Simulation summary

Calculations on an In atom (bonded to 5 O; 3.44 Å from the defect) at interstitial H (charge -1; as H on metal; nearest metals Zn at 1.6 Å, Ga at 1.8 Å, Ga at 2.7 Å, In at 3.1 Å and Ga at 3.3 Å) in InGaZnO4 in the amorphous phase with r2SCAN (remark: such values missed their lab check, which had only other elements; a learned potential made the glass; usually not the lowest form at this charge) yield a quadrupole coupling C_Q of ¹¹⁵In of 178 MHz and a field-gradient asymmetry η of 0.68. With r2SCAN+rVV10, we obtain for a single Ru adatom on the Ta(110) surface whose outermost layer is one-quarter Bi (remark: this method missed its lab check on metal adatoms; a lower site may have been missed; the added element's arrangement is assumed; one such structure, met by chance) an adsorption energy from the free atom, once it has entered or rearranged the surface of -8.179 eV. With r2SCAN, we obtain for an O atom (bonded to 2 In, 1 Ga and 1 Zn; 3.96 Å from the defect) at interstitial H (charge +1; as a hydroxyl; nearest metals Zn at 2.3 Å, Zn at 2.5 Å, Ga at 2.5 Å, In at 2.9 Å and Ga at 3.0 Å) in amorphous In-Ga-Zn-O (In:Ga:Zn = 1:1:2) (remark: such values missed their lab check; a learned potential made the glass) a quadrupole coupling C_Q of ¹⁷O of 4.21 MHz and a field-gradient asymmetry η of 0.30. Calculations on the reactant complex of the gas-phase abstraction Ir(EtCp)(chd) + H → Ir(cyclo[C(CHCH3)CHCHCHCH])(chd) + H2 (doublet; chd: 1,3-cyclohexadiene) with ωB97X-D3(BJ) yield an entropy at 298 K and 1 bar relative to the separated reactants of -69.4 J/(mol K), a total Hirshfeld charge on the first reactant's atoms of -0.02 e and a net spin population on the first reactant's atoms of 0.05. With transition-state theory on rev-vdW-DF2//r2SCAN+rVV10, we obtain for the reaction MoO2Cl2 → MoOCl2* + O* at a full inhibitor layer of butanethiol (bound by BuSH → C4H9* + S* + ½ H2; 2.7 per nm²) on bare W(110) (1.48 nm² cell, gas at 10 Pa) (remark: not checked against measurements; from a constrained structure, not a true saddle; the inhibitors move aside, over an unknown barrier; with estimated vibrations) a log10 of the reverse rate constant in s⁻¹ (400 °C) of 13.1 and a log10 of the reaction probability per collision (400 °C) of 0.0. Calculations on a Ga atom (neighbours O at 1.84, 1.89, 1.94, 2.04 and 2.04 Å; nearest metal Zn at 2.83 Å; 4.02 Å from the defect) at an O vacancy holding one H (charge 0; as H on metal; the missing O was bonded to 2 Ga and 1 Zn; nearest metals Ga at 1.6 Å, Zn at 2.1 Å, Ga at 2.3 Å, Ga at 3.1 Å and Zn at 3.1 Å) in amorphous In-Ga-Zn-O (In:Ga:Zn = 1:2:1) with HSE06 on r2SCAN geometries (remark: a learned potential made the glass; this form is never the stable one in HSE06) yield a net s spin on the atom (in its PAW sphere) of 0.001 electrons, a net p spin on the atom (in its PAW sphere) of 0.002 electrons and a net d spin on the atom (in its PAW sphere) of 0.001 electrons. With ωB97M-V//ωB97X-D3(BJ), we obtain for the gas-phase dissociative ionization e⁻ + ScCl2(SMe) → ScCl2⁺ + SMe + 2 e⁻ (remark: not checked against measurements) a thermochemical threshold energy at 0 K of 10.78 eV. Calculations on a free-standing (112) film of 8 cation layers cut from tetragonal (P42/nmc) Hf0.5Zr0.5O2 (indexed on a 3.6 × 3.6 × 5.2 Å cell, Hf and Zr in alternate planes, with 3 HCl taken up on each face per 37 Å² cell) with r2SCAN+rVV10 (remark: not checked against measurements; it may have no barrier to the lower form; only metastable) yield a surface stress along the cell's 5.06 Å edge (positive if tensile) of -1.99 N/m, a surface stress perpendicular to the cell's 5.06 Å edge (positive if tensile) of -0.53 N/m and a magnitude of the shear surface stress along the cell's 5.06 Å edge of 0.01 N/m. With r2SCAN-D4//ωB97X-D3(BJ), we obtain for the gas-phase ion-pair formation e⁻ + Sn(SiH3)4 → Sn(SiH3)3⁺ + SiH3⁻ + e⁻ (remark: not checked against measurements) a thermochemical threshold energy at 0 K of 8.16 eV. Calculations on gaseous AlBrCl2 with ωB97X-D3(BJ) yield a dipole moment of 0.16 D. Calculations on iridium oxide in P4_2/mnm ((001) surface orientation, [100] transport direction, no grain boundaries, purely diffuse surface scattering) with r2SCAN + a Boltzmann size-effect model (remark: not checked against measurements; its bulk resistivity comes from a calculation that missed its lab check) yield a square-wire resistivity at 295 K (5 nm wide) of 25.9 μΩ cm, a square-wire resistivity at 295 K (10 nm wide) of 16.8 μΩ cm and a square-wire resistivity at 295 K (20 nm wide) of 11.9 μΩ cm. With r2SCAN on r2SCAN+rVV10 geometries, we obtain for a C atom (bonded to 3 H and C; one of 2 alike) of intact adsorbed ZnEt2 on clean m-HfO2(-111) (adsorbed at a surface density of 0.76 × 10¹⁴ per cm²) a Bader charge of C (ground state) of 0.05 e, a Bader charge of C (with the core hole, counting its charge) of -1.08 e, an adsorbate's gain of Bader electrons with the core hole (which overstates the charge transfer) of 0.14 and a range of the initial-state C 1s shifts over the like atoms (highest less lowest) of 0.07 eV. With HSE06-D3(BJ)//r2SCAN+rVV10, we obtain for the reaction OH* + iPrOH → OiPr* + H2O (iPrOH = isopropanol) on methylated amorphous SiO2 with 2.8 Si-CH3/nm² and 1.4 OH/nm² (model of SiOCH) (1.45 nm² periodic slab model) (remark: r2SCAN+rVV10 missed its lab check on barriers; one patch of a glass that a learned potential made; the slab may have a lower form) an activation barrier (from the adsorbed state) of 1.42 eV and a transition-state energy (relative to the separated reactants) of 0.58 eV. With r2SCAN+rVV10, we obtain for Al,Si-codoped m-Hf0.5Zr0.5O2 (P21/c), 6.25% Al and 3.12% Si per cation site, compensating V_O on 1.56% of O sites (fully relaxed Zr15Hf14Al2SiO63 supercell, one special quasi-random structure) (remark: not checked against measurements) a computed band gap (counting any defect levels) of 4.30 eV. With harmonic transition-state theory on optB88-vdW//rev-vdW-DF2, we obtain for cyclo[CH2CH2CH2CHCH]* + * → cyclo[CH2CH2CHCHCH]* + H* over Mo(321) (remark: the same calculation in rev-vdW-DF2 missed its lab check on barriers) a log10 of the forward rate constant in s⁻¹ (200 °C) of 9.2, a log10 of the forward rate constant in s⁻¹ (300 °C) of 9.7, a log10 of the forward rate constant in s⁻¹ (400 °C) of 10.1, a log10 of the backward rate constant in s⁻¹ (300 °C, per site at unit coverages) of 3.7 and a log10 of the reaction probability per collision from the gas (300 °C) of 0.0. Calculations on the reaction butanal → C4H8O* (in which the surface's Si-N bond parts) on amorphous Si3N4 with 4.3 NH2 and 4.3 NH per nm² (1.16 nm² cell) with ωB97M-V//r2SCAN+rVV10 (remark: not checked against measurements; its edge-sharing tetrahedra may be unusually reactive; one patch of a glass that a learned potential made; the slab has a lower form) yield a reaction energy (from the separated reactants to the adsorbed products) of -1.63 eV. With transition-state theory with Eckart tunneling on ωB97M-V//ωB97X-D3(BJ), we obtain for the metathesis reaction SiBr4 + SiH2Cl2 → SiBr3Cl + SiH2BrCl in the gas phase (remark: not checked against measurements) a log10 of the rate constant in cm³ molecule⁻¹ s⁻¹ (100 °C, high-pressure limit) of -40.1, a log10 of the rate constant in cm³ molecule⁻¹ s⁻¹ (200 °C, high-pressure limit) of -34.6, a log10 of the rate constant in cm³ molecule⁻¹ s⁻¹ (300 °C, high-pressure limit) of -31.0 and a log10 of the rate constant in cm³ molecule⁻¹ s⁻¹ (400 °C, high-pressure limit) of -28.5. Calculations on an O atom (bonded to 3 In at 2.08 to 2.14 Å) in amorphous In-Ga-Zn-O (In:Ga:Zn = 2:3:1) (defect-free quenched configuration #1) with LAK on r2SCAN geometries (remark: such values missed their lab check; a learned potential made the glass) yield a quadrupole coupling C_Q of ¹⁷O of 2.96 MHz. Calculations on one H2O molecule on free-standing graphene with a divacancy with HSE06-D3(BJ) on r2SCAN+rVV10 geometries (remark: r2SCAN+rVV10 missed its lab check on the few such cases measured; bonds of the sheet break open; one such state, which may not be the lowest) yield an energy relative to the free gas (dissociated and chemisorbed) of -4.95 eV. With ωB97M-V/C-PCM//B3LYP-D4, we obtain for the aqueous cleavage of the Si-C bond of Si(CH2SiH3)(OH)2-CH2SiH3 (a cluster model of SiC or SiCO) by water (helped by H2PO4⁻) (3 additional explicit water molecules, 1 M etchant, dissociative pathway) (remark: this method missed its lab check; the change with temperature is unreliable) a log10 of the Eyring rate per bond in s⁻¹ (80 °C, 1 mol/L of etchant) of -12.3 and a log10 of the Eyring rate per bond in s⁻¹ (160 °C, 1 mol/L of etchant) of -9.6. With RPBE on rescaled rev-vdW-DF2 geometries, we obtain for C substituting for one Rh atom 2.2 Å beneath the stepped Rh(211) surface (carbon relaxes away from the ideal site) (remark: the same calculation in rev-vdW-DF2 missed its lab check on pure metals; metastable, as a structure with a displaced host atom lies lower) a substitution energy (C taken from gaseous CH4 minus 2 H2, Rh returned to solid Rh) of 2.36 eV and a segregation energy (from the like site 4.5 Å deep, negative if this site is favored) of -1.20 eV. With r2SCAN, we obtain for silicon carbide in P6_3mc (4H phase, strain applied normal to the (11-20) plane with in-plane lattice vectors fixed) a strain energy (at 18% tensile strain) of 386.6 meV/atom, a strain energy (at 21% tensile strain) of 494.5 meV/atom, a strain energy (at 24% tensile strain) of 606.3 meV/atom, a strain energy (at 27% tensile strain) of 720.2 meV/atom, a strain energy (at 30% tensile strain) of 834.0 meV/atom and a strain energy (at 33% tensile strain) of 946.3 meV/atom. With scalar-relativistic r2SCAN, we obtain for an isolated neutral Ga–Ag atom pair (lowest-energy state found, with respect to the isolated atoms) (remark: not checked against measurements) an interaction energy (0.7 Å apart) of 665.6 eV, an interaction energy (0.8 Å apart) of 407.9 eV, an interaction energy (0.9 Å apart) of 257.0 eV, an interaction energy (1 Å apart) of 163.4 eV, an interaction energy (1.1 Å apart) of 102.8 eV and an interaction energy (1.2 Å apart) of 63.92 eV. Calculations on the reaction CCCC* → CCC* + C* on Si-terminated C54-TiSi2(111) with RPBE//rev-vdW-DF2 (remark: not checked against measurements; the surface itself rearranges) yield a reaction energy (each species adsorbed separately) of -0.28 eV. With r2SCAN+rVV10, we obtain for the band of the Ti-F stretch of F bonded to Ti (one mode per cell) on fluorinated anatase TiO2(101), with 5.2 terminal F and 5.2 bridging F per nm² (slab model with a cell area of 1.2 nm²) a mean length of the stretching bonds of 1.744 Å. With HSE06 ΔSCF, we obtain for an O atom (bonded to 1 Si at 1.64 Å and 2 Ga at 1.96 to 2.25 Å; 0.7 Å into the amorphous SiO2 from the interface at the metal face (0001) of Al0.25Ga0.75N) in a stack of SiO2/Al0.25Ga0.75N structure with polar interfaces (remark: atoms' shifts narrowly missed their lab check; one small model of the interface) a core-level O 1s binding-energy shift (relative to the mean line inside the amorphous SiO2) of -0.83 eV. With ωB97M-V//ωB97X-D3(BJ), we obtain for the gas-phase dissociation AlMe3(PMe3) → AlMe2(PMe3) + CH3 (remark: not checked against measurements) a bond dissociation energy at 0 K of 3.69 eV. Calculations on adsorbed NHNH on Ni(111) with detailed balance with unit sticking on RPBE//rev-vdW-DF2 (remark: the same calculation in rev-vdW-DF2 missed its lab check on binding energies) yield a log10 of the desorption rate constant in s⁻¹ (200 °C) of 7.8, a log10 of the desorption rate constant in s⁻¹ (300 °C) of 9.4 and a log10 of the desorption rate constant in s⁻¹ (400 °C) of 10.6. Calculations on a surface Ir atom (bonded to 9 Ir, and to O of the adsorbate; 1.2 Å below the adsorbate-free surface's top heavy atom) beside intact adsorbed OH on Ir(111) with a quarter monolayer of O adsorbed at fcc hollows in a (2×2) pattern (adsorbed at a surface density of 0.98 × 10¹⁴ per cm²) with r2SCAN+rVV10 yield a shortest bond length Ir-Ir of 2.70 Å, a longest bond length Ir-Ir of 2.74 Å and a bond length Ir-O (to the adsorbate) of 1.95 Å. With r2SCAN+rVV10, we obtain for wz-ZnO with a cation-site Mg concentration of 33.3% ((0001) film with εxx = εyy = -1% in the film plane, one Zn32Mg16O48 SQS supercell, all dipoles reversed together via the layered hexagonal structure) (remark: this method missed its lab check; real films switch at far lower fields) an intrinsic coercive field from the path's steepest slope (forward) of 29.0 MV/cm and an intrinsic coercive field from the path's steepest slope (backward) of 29.1 MV/cm. With HSE06 (relaxed in HSE06) + transition-state theory with r2SCAN prefactors, we obtain for V_O in a-In-Ga-O (In:Ga = 1:5) (180-atom cell, configuration 3) (remark: a learned potential made the glass; not checked against measurements; corrected for the glass's own relaxation) an activation energy of the defect's diffusivity (charge +2, 100 to 400 °C) of 1.84 eV and a log10 of the diffusivity's Arrhenius prefactor in cm²/s (charge +2, 100 to 400 °C) of -1.5. Calculations on wurtzite Al0.75Sc0.25N with Y on 8.33% of the cation sites (stress-free, one quasi-random Al32Sc12Y4N48 cell) with r2SCAN+rVV10 yield an effective coordination number of Al of 4.0, a mean bond length of Al of 1.910 Å, an effective coordination number of Y of 4.1, a mean bond length of Y of 2.205 Å, an effective coordination number of Sc of 4.0 and a mean bond length of Sc of 2.085 Å.